SnGe6 (#148), (41-50) surface; r2SCAN+rVV10; work function 4.62 eV
LaNiZn (Pnma), (100) surface, no spin; r²SCAN; work function 2.51 eV
Sm4RhSn4 (#62), (010) surface; r²SCAN; work function 3.64 eV
Mo4CrGe3 (#140), (100) surface; r²SCAN; work function 4.05 eV